According to DFT-PBEsol, orthorhombic Pd5Fe (Cmmm) has a bulk modulus of 201 GPa.
At the MS-B86bl level, a two-dimensional crystal of monoclinic Ti2TeSe6 (C2/m) (2 monolayers) shows an ionization potential (IP) of 5.23 eV.
According to DFT-HSE06, the (10-11) surface of Au6Cu7 (R-3m) (4.2 Å film) (remark: doubtful) has a density of states within about 0.2 eV of the Fermi energy of 0.225 states/eV per atom.
According to DFT-r2SCAN, tetragonal PtIr6Fe (P4/mmm) has a density of states within about 0.4 eV of the Fermi energy of 1.025 states/eV per atom, a spin polarization around the Fermi energy of 14.99 % and a largest single-site spin moment (m_max) of 3.224 Bohr magnetons.